Calculated properties

r²SCAN predicts that P in fcc Rh (at the Σ5 (001) twist GB) (1.38 solute atoms per nm²) (remark: this method missed its lab check) has a segregation energy from its most stable site in bulk Rh (negative if bound) (most stable site) of -1.27 eV.